DFT results

compound, space group, case, functional, result, expt.
CSe₂, No. 136, -, rVV10, volume 29 Å³ per atom, -
SbNiCl6, R-3, at 3 GPa, r²SCAN, largest spin moment on one atom 1.446 μB, -
Sc2MnTiO6, R3, -, HSE, calculated band gap 3.4 eV, -
In₃La₄, No. 148, -, GGA-PBEsol, density of states within about 0.4 eV of the Fermi level 1.022 states/eV per atom; shear modulus (Hill average) 17.98 GPa; Young's modulus (Hill average) 48.12 GPa; elastic constant C11 83.09 GPa; elastic constant C12 39.98 GPa; elastic constant C13 25.92 GPa, -
CdGeTe, P3m1, -, rVV10, density of states within about 0.2 eV of the Fermi level 0.328 states/eV per atom; mean Fermi velocity 5.839 10⁵ m/s; shear modulus (Hill average) 14.54 GPa; Young's modulus (Hill average) 36.94 GPa; elastic constant C11 49.94 GPa; elastic constant C12 7.88 GPa, -
MnSe, No. 194, all spins aligned parallel, LDA, calculated band gap 0.0 eV, "MnSe (NaCl type, Fm-3m): band gap 2.5 eV"
PtAg, R-3m, +0.5% biaxial strain in the (0001) plane, r²SCAN, calculated band gap 0.0 eV, -
Gd6Cu2ZnAg3, I4mm, -, r²SCAN, formation energy -0.2 eV per atom, -